At the HSE06 with spin–orbit coupling level, holes in BiInTe in Pnma shows a thermoelectric power at 600 K and a carrier density of 1e+18 cm⁻³ of 44 μV K⁻¹, a thermoelectric power at 600 K and a carrier density of 1e+19 cm⁻³ of 340 μV K⁻¹, a thermoelectric power at 600 K and a carrier density of 1e+20 cm⁻³ of 180 μV K⁻¹ and a thermoelectric power at 600 K and a carrier density of 1e+21 cm⁻³ of 48 μV K⁻¹. According to DFT (r2SCAN), Sr3Ga2O6 in I4/mmm (at 300 K) has a lattice thermal conductivity of 5.7 W/(m K), a κ_L (isotopically pure) of 5.7 W/(m K), a phonon thermal conductivity for a grain size of 100 nm of 4.4 W/(m K), a phonon thermal diffusivity D_ph of 2.2 mm²/s, a C_V of 2.53 MJ/(m³ K) and a heat-capacity-weighted mean anharmonic linewidth relative to frequency (%) of 3.0. According to r2SCAN+rVV10, RbPb₂Br₅ in I4/mcm has a formation energy per atom of -1.32 eV per atom. At the r2SCAN+rVV10 level, CaSn4Te5 in Immm shows a vibrational contribution to the free energy at 50 K of 14 meV atom⁻¹, a vibrational contribution to the free energy at 100 K of 5 meV atom⁻¹, a vibrational contribution to the free energy at 200 K of -28 meV atom⁻¹, a vibrational contribution to the free energy at 298 K of -73 meV atom⁻¹, a vibrational contribution to the free energy at 600 K of -256 meV atom⁻¹ and a vibrational contribution to the free energy at 1000 K of -560 meV atom⁻¹. According to DFT (r2SCAN), SrAlIO6 in P-31c (at 300 K) has a lattice thermal conductivity of 8.7 W/(m K), a κ_L (isotopically pure) of 8.8 W/(m K), a phonon thermal conductivity for a grain size of 100 nm of 5.9 W/(m K), a phonon thermal diffusivity D_ph of 3.9 mm²/s, a C_V of 2.22 MJ/(m³ K) and a heat-capacity-weighted mean anharmonic linewidth relative to frequency (%) of 1.0. According to DFT (r2SCAN), BaSeO₄ in I4₁/a has a constant-volume specific heat capacity at 298 K of 0.405 kJ/(kg K). According to DFT (r2SCAN), NaBa₃RuO₆ in R-3c (calculated at 600 K) has a 100 × F_cubic/F_harmonic at classical thermal displacements of 25, a 4ph percentage of the scattering rate of heat-carrying modes of 8 and a percent of lattice heat conduction due to interband phonon tunneling of 16. According to r2SCAN with spin–orbit coupling, CuSi₂P₃ in Cc (remark: The undoped crystal's own electrons and holes change the coefficient by 10 μV/K or more up to 10¹⁸ per cm³ at 600 K and up to 10¹⁹ at 900 K, and the second set's often at heavier doping and lower temperature too. Those values, of which some even have their sign reversed, hang on the gap, and on giving electrons and holes the same relaxation time. r2SCAN usually makes a gap too narrow. HSE06 gives these bands a gap of 0.98 eV) has an intrinsic conductivity normalised by the relaxation time τ at 300 K of 0.00016 ×10¹⁸ per Ω m s, an intrinsic conductivity normalised by the relaxation time τ at 600 K of 0.069 ×10¹⁸ per Ω m s and an intrinsic conductivity normalised by the relaxation time τ at 900 K of 0.67 ×10¹⁸ per Ω m s. At the HSE06 with spin–orbit coupling level, holes in SrHfO3 in Cmcm shows a thermoelectric power at 900 K and a carrier density of 1e+18 cm⁻³ of 861 μV K⁻¹, a thermoelectric power at 900 K and a carrier density of 1e+19 cm⁻³ of 662 μV K⁻¹, a thermoelectric power at 900 K and a carrier density of 1e+20 cm⁻³ of 464 μV K⁻¹ and a thermoelectric power at 900 K and a carrier density of 1e+21 cm⁻³ of 271 μV K⁻¹. According to r2SCAN with spin–orbit coupling, electron transport in Rb₂CrO₄ in Pnma (remark: The electrons are so heavy that they may hop rather than move in bands, which the calculation assumes) has a thermoelectric power at 300 K and a carrier density of 1e+18 cm⁻³ of -754 μV K⁻¹, a thermoelectric power at 300 K and a carrier density of 1e+19 cm⁻³ of -556 μV K⁻¹, a thermoelectric power at 300 K and a carrier density of 1e+20 cm⁻³ of -359 μV K⁻¹ and a thermoelectric power at 300 K and a carrier density of 1e+21 cm⁻³ of -167 μV K⁻¹. At the HSE06 with spin–orbit coupling level, mobile holes (h⁺) in Ba₅Zn₂(BO₃)₄F₂ in C2/c (remark: The holes are so heavy that they may hop rather than move in bands, which the calculation assumes) shows a thermoelectric power at 900 K and a carrier density of 1e+18 cm⁻³ of 807 μV K⁻¹, a thermoelectric power at 900 K and a carrier density of 1e+19 cm⁻³ of 609 μV K⁻¹, a thermoelectric power at 900 K and a carrier density of 1e+20 cm⁻³ of 411 μV K⁻¹ and a thermoelectric power at 900 K and a carrier density of 1e+21 cm⁻³ of 219 μV K⁻¹. According to r2SCAN+rVV10, LaHICl in P6₃mc has a mean La on-site force constant of 155 N/m, a mean H on-site force constant of 51 N/m, a mean I on-site force constant of 64 N/m and a mean Cl on-site force constant of 61 N/m. At the DFT (r2SCAN) level, SrTaO₃ in Pnma (calculated at 300 K) shows an upper cut-off frequency enclosing 50% of the integrated spectral thermal conductivity κ(ω) for 100 nm grains of 140 cm^-1 and an upper cut-off frequency enclosing 90% of the integrated spectral thermal conductivity κ(ω) for 100 nm grains of 376 cm^-1. At the r2SCAN+rVV10 level, Cu₃(TeO₃)₂Br₂ in C2/m (calculated at 300 K) shows a frequency at 50% cumulative lattice thermal conductivity of 37 cm^-1 and a frequency at 90% cumulative lattice thermal conductivity of 161 cm^-1. At the HSE06 with spin–orbit coupling level, electron transport in ordered MgTe₀.₅Se₀.₅ in P3m1 shows a thermoelectric power at 600 K and a carrier density of 1e+18 cm⁻³ of -388 μV K⁻¹, a thermoelectric power at 600 K and a carrier density of 1e+19 cm⁻³ of -200 μV K⁻¹ and a thermoelectric power at 600 K and a carrier density of 1e+20 cm⁻³ of -64 μV K⁻¹. According to DFT (r2SCAN), dittmarite-type KMgPO₄·H₂O has an energy above the convex hull of 0.0 meV atom⁻¹, an E_coh of 4.71 eV per atom and a crystallographic density D_x of 2.69 g/cc. At the DFT (r2SCAN) level, SrSnS₃ in Cmcm shows a Sr RMS displacement per axis at 0 K of 0.045 Å, a Sn RMS displacement per axis at 0 K of 0.037 Å and a S RMS displacement per axis at 0 K of 0.053 Å. At the r2SCAN with spin–orbit coupling level, As₂Se₃ in R-3m (remark: The undoped crystal's own electrons and holes change the coefficient by 10 μV/K or more up to 10¹⁸ per cm³ at 600 K and up to 10¹⁹ at 900 K, and the second set's often at heavier doping and lower temperature too. Those values, of which some even have their sign reversed, hang on the gap, and on giving electrons and holes the same relaxation time. r2SCAN usually makes a gap too narrow. HSE06 gives these bands a gap of 0.74 eV) shows an intrinsic conductivity normalised by the relaxation time τ at 300 K of 0.00012 ×10¹⁸ per Ω m s, an intrinsic conductivity normalised by the relaxation time τ at 600 K of 0.061 ×10¹⁸ per Ω m s and an intrinsic conductivity normalised by the relaxation time τ at 900 K of 0.67 ×10¹⁸ per Ω m s. At the DFT (r2SCAN) level, Mg₂OSe in Pmmn shows a constant-volume specific heat capacity at 298 K of 0.586 kJ/(kg K). According to DFT (r2SCAN), NaGeO(AsO₄) in C2/c has a vibrational contribution to the free energy at 50 K of 75 meV atom⁻¹, a vibrational contribution to the free energy at 100 K of 74 meV atom⁻¹, a vibrational contribution to the free energy at 200 K of 66 meV atom⁻¹, a vibrational contribution to the free energy at 298 K of 52 meV atom⁻¹, a vibrational contribution to the free energy at 600 K of -28 meV atom⁻¹ and a vibrational contribution to the free energy at 1000 K of -187 meV atom⁻¹. At the r2SCAN and HSE06 level, CaAg(CO₃)₂ in C2/c (remark: has imaginary modes) shows a high-frequency relative permittivity of 5.01, a refr. index of 2.24, an optical birefringence of 1.169, a sub-bandgap reflectance of 0.146, an electronic polarizability volume of 16.8 Å³ per formula unit and a frequency of the highest polar LO mode of 1626 cm^-1. At the r2SCAN with spin–orbit coupling level, electron transport in K₄CaU₃O₁₂ in Im-3m (remark: The undoped crystal's own electrons and holes change the coefficient by 10 μV/K or more up to 10¹⁸ per cm³ at 900 K, and the second set's often at heavier doping and lower temperature too. Those values hang on the gap, and on giving electrons and holes the same relaxation time. r2SCAN usually makes a gap too narrow; The electrons are so heavy that they may hop rather than move in bands, which the calculation assumes) shows a thermoelectric power at 900 K and a carrier density of 1e+18 cm⁻³ of -883 μV K⁻¹, a thermoelectric power at 900 K and a carrier density of 1e+19 cm⁻³ of -700 μV K⁻¹, a thermoelectric power at 900 K and a carrier density of 1e+20 cm⁻³ of -502 μV K⁻¹ and a thermoelectric power at 900 K and a carrier density of 1e+21 cm⁻³ of -306 μV K⁻¹. At the r2SCAN with spin–orbit coupling level, electrons in MgCd4Se5 in I-4 shows a thermoelectric power at 600 K and a carrier density of 1e+18 cm⁻³ of -330 μV K⁻¹, a thermoelectric power at 600 K and a carrier density of 1e+19 cm⁻³ of -151 μV K⁻¹ and a thermoelectric power at 600 K and a carrier density of 1e+20 cm⁻³ of -47 μV K⁻¹. According to HSE06 with spin–orbit coupling, Li₃Ag₂Ge₃ in Pn-3m has an intrinsic charge-carrier density (n_i, 300 K) of 7.6e+20 cm^-3, an intrinsic charge-carrier density (n_i, 600 K) of 8.5e+20 cm^-3 and an intrinsic charge-carrier density (n_i, 900 K) of 9.8e+20 cm^-3.